The random-alloy phase of Cu0.746Rh0.254 [Fm-3m] was studied in DFT (r2SCAN), where its energy of formation equals 0.03 eV per atom.
Y2WO6 [P2/c] was studied in DFT (r2SCAN), where its energy of formation equals -3.32 eV per atom. Experiment gives it a formation enthalpy of -2929 kJ/mol.
Within DFT (r2SCAN), the random-alloy phase of Zr0.95Ti0.05O2 [P21/c] is found to have an energy of formation of -3.71 eV per atom.
The random-alloy phase of Co0.746Cu0.254 [Fm-3m] was studied in DFT (r2SCAN), where its energy of formation equals 0.10 eV per atom.
Within r²SCAN+U, the random-alloy phase of CaCr1.5Al0.5O4 [Pnma] is found to have an energy of formation of -2.87 eV per atom.
Within DFT (r2SCAN), the random-alloy phase of VNbGaC [P63/mmc] is found to have an energy of formation of -0.56 eV per atom.
Within DFT (r2SCAN), SrSc2O4 [Pnma] is found to have an energy of formation of -3.65 eV per atom.
The random-alloy phase of MgW0.1Mo0.9O4 [P2/c] was studied in DFT (r2SCAN), where its energy of formation equals -2.50 eV per atom.
Within DFT (r2SCAN), CaCuO2 [Cmmm] is found to have an energy of formation of -1.96 eV per atom.
The random-alloy phase of Ni3Si0.5Fe0.5 [Pm-3m] was studied in DFT (r2SCAN), where its energy of formation equals -0.26 eV per atom.
The random-alloy phase of Pb0.257Ba0.743Te [Fm-3m] was studied in r²SCAN+rVV10, where its energy of formation equals -1.67 eV per atom.
Within DFT (r2SCAN), the random-alloy phase of Sc0.25Y0.75AlO3 [Pnma] is found to have an energy of formation of -3.61 eV per atom.
Within r²SCAN+rVV10, CuPtSr2 [R3m] is found to have an energy of formation of -0.47 eV per atom.
Within DFT (r2SCAN), the random-alloy phase of Co1.5Ir0.5Al9 [P21/c] is found to have an energy of formation of -0.35 eV per atom.
chalcopyrite copper aluminum ditelluride was studied in r²SCAN+rVV10, where its energy of formation equals -0.40 eV per atom.
A random alloy of Ba3Nb1.5As0.5O8 [R-3m] was studied in DFT (r2SCAN), where its energy of formation equals -3.00 eV per atom.